We ran vdW-DF-C09 on a 2D form of Sn3GeS4Se4 (P3m1) (layer count 2) and found that its conduction-band effective mass is 0.36 m0. When Au2WS4 (P-42m) is calculated with DFT-LDA, the conduction-band effective mass is 0.51 m0. We ran r2SCAN+D4 on BiSbAsPO8 (Pm) and found that its conduction-band effective mass is 0.85 m0. We ran AM05 on Tl2Ti2AsPSe10 (Cm) (remark: doubtful) and found that its conduction-band effective mass is 0.85 m0. When Mg2Ge2C2SeS (Fmm2) is calculated with PBE+D3, the conduction-band effective mass is 0.35 m0. When Ca10ZnCdO12 (C2/m) is calculated with revPBE+D3(BJ), the conduction-band effective mass is 0.44 m0. We ran vdW-DF-C09 on molybdenum trioxide-II (remark: doubtful) and found that its conduction-band effective mass is 0.94 m0. When a 2D form of 3R-MoSSe (layer count 2) is calculated with r2SCAN meta-GGA, the conduction-band effective mass is 0.54 m0. We ran TASK on MgZnHfSnO6 (R3) and found that its conduction-band effective mass is 0.42 m0. We ran PBEsol+D3(BJ) on a sheet of rhombohedral Bi2Se3 (R-3m) (1 layer) and found that its conduction-band effective mass is 0.11 m0. When YBi2SbS6 (Cm) is calculated with PBE+D3(BJ), the conduction-band effective mass is 0.32 m0. We ran MS2 on BiSbSTe2 (R3m) and found that its conduction-band effective mass is 0.17 m0. When In4AlGaP4As2 (C222) is calculated with GGA-PBEsol, the conduction-band effective mass is 0.06 m0. When a 2D form of alpha-germanium monosulfide (1 monolayer) is calculated with rev-vdW-DF2, the conduction-band effective mass is 0.88 m0. When ordered Cs0.75Rb0.25H (Pm-3m) is calculated with GGA-PBEsol, the conduction-band effective mass is 0.46 m0. We ran GGA-PBEsol on In2Hf2O7 (C2/m) and found that its conduction-band effective mass is 0.46 m0.